DFT results

Within DFT-PBEsol, a (101̄0)-oriented AgMnSe₂ surface (P3̄m1) (13.0 Å film) is found to have a density of states within about 0.2 eV of the Fermi level of 0.359 states/eV per atom, a spin polarisation near the Fermi level of 80.05 % and a largest spin moment on one atom of 3.840 μB.
Within DFT (LDA), Ta₄Rh (I4/m) is found to have a density of states within about 0.2 eV of the Fermi level of 0.692 states/eV per atom.
Within DFT-r2SCAN, the (10-10) surface of VFeSb (P63/mmc) (11.3 Å film) is found to have a density of states within about 0.2 eV of the Fermi level of 0.838 states/eV per atom, a spin polarisation near the Fermi level of -0.92 % and a largest spin moment on one atom of 3.175 μB.
Within r2SCAN+D3(BJ)-ATM, a (112̄0)-oriented ThCd₂ surface (P6/mmm) (5.0 Å film) (remark: doubtful) is found to have a density of states within about 0.2 eV of the Fermi level of 1.065 states/eV per atom.
Within DFT-r2SCAN, a (001)-oriented Hf₂NiC surface (Cmcm) (10.1 Å film) is found to have a density of states within about 0.2 eV of the Fermi level of 0.526 states/eV per atom.
a (101̄0)-oriented TiNbSi surface (P6̄2m) (5.9 Å film) was studied in DFT-HSE06, where its density of states within about 0.2 eV of the Fermi level equals 0.833 states/eV per atom.
Within EV93, Ag2CuAl2 (R-3m) is found to have a density of states within about 0.2 eV of the Fermi level of 0.301 states/eV per atom.
Within rev-vdW-DF2, a (101)-oriented TaNb₂Si₂ surface (P4/mbm) (12.3 Å film) is found to have a density of states within about 0.2 eV of the Fermi level of 0.620 states/eV per atom.
Within WC, Sr3InO (P63/mmc) is found to have a density of states within about 0.2 eV of the Fermi level of 0.775 states/eV per atom.
Within DFT-HSE06, a (100)-oriented CaCo₄In₆ surface (I4̄2m) (9.9 Å film) is found to have a density of states within about 0.2 eV of the Fermi level of 0.297 states/eV per atom, a spin polarisation near the Fermi level of 23.34 % and a largest spin moment on one atom of 1.944 μB.
Within DFT-HSE06, the (11-20) surface of Sc2AsSe (R-3m) (9.5 Å film) is found to have a density of states within about 0.2 eV of the Fermi level of 0.377 states/eV per atom.
The (11-20) surface of Ni2AgAl3 (P3m1) (4.2 Å film) was studied in GAM (remark: doubtful), where its density of states within about 0.2 eV of the Fermi level equals 0.836 states/eV per atom.